Simulation summary

[r2SCAN on r2SCAN+rVV10 geometries] Ru(0001)-(2×2) with 0.25 ML of O in hcp sites, surface Ru atom (bonded to H and 9 Ru, and to Se of the adsorbate; 1.1 Å below the adsorbate-free surface's top heavy atom) beside reacted H2Se (split into HSe (on Ru) and H (on Ru)), surface coverage 0.99 nm⁻² (remark: other products may be lower): Bader charge on Ru in the ground state = 0.08 e, Bader charge of Ru with the core hole (hole charge included) = -0.23 e